Computed values

Compound & Space group & Case & Method & Remark & Result \\
\hline
ScTi2Fe3 & P4/mmm & - & GGA-PBEsol & - & density of states within about 0.4 eV of the Fermi level 0.829 states/eV per atom \\
(11-20)-oriented CdZn4S2Se3 surface & R3m & 7.9 Å film & r²SCAN+SOC & doubtful: it includes the strain energy of another functional's geometry & surface energy 0.4 J/m2 \\
SrRu2GeAs & I4mm & - & HSE & doubtful: it includes the strain energy of another functional's geometry & formation energy -0.7 eV/atom \\
elpasolite Cs2NaYbCl6 & - & Ca at the Na position, 1 in 4 & r²SCAN & - & density of states within about 0.4 eV of the Fermi level 0.369 states/eV per atom \\
(11-20)-oriented KCaBiI6 surface & P312 & 11.8 Å film & HSE & - & mean distance to the nearest neighbour 3.068 Å; distance between the film's outermost nuclei 11.38 Å; shortest distance between two atoms 2.920 Å \\
Sc7AlN8 & R-3m & - & mBEEF & - & formation energy -2.0 eV/atom \\
Pt12GaSn3 & P4/mmm & - & r²SCAN+SOC & - & density of states within about 0.4 eV of the Fermi level 0.368 states/eV per atom \\
Pd5AuIn3 & P6_3/mcm & neutral vacant Pd site (11-fold site), 36-atom cell, from the pure elements & vdW-DF-C09 & doubtful: it includes the strain energy of another functional's geometry & formation energy 0.7 eV \\
Ti6AsPO & Cm & - & MACE-MPA-0 (machine-learned potential) & - & bulk modulus 158 GPa \\
Ni2CuAl3 & P4/mmm & - & BLYP & - & density of states within about 0.4 eV of the Fermi level 0.290 states/eV per atom \\
YSc4In3N8 & P2/m & C at the N position (next to 4 In and 2 Sc), 1 in 16 & GGA-PBEsol & - & calculated widest gap near the Fermi level 0.646 eV; calculated gap between filled and empty levels 0.000 eV \\
Ba2Cu2SO3 & Fmmm & - & PBEsol+DMFT & - & largest lasting moment of a d shell in the paramagnet 0.011 μB; largest instantaneous moment of a d shell 0.406 μB; mass enhancement of the quasiparticles 1.002 \\